How well do first-principles methods describe V7Al45 (C2/m)?

Density
- calculated, r2SCAN meta-GGA: 3.17 g/cm³
- experiment: 3.099 g/cm³ (X-ray)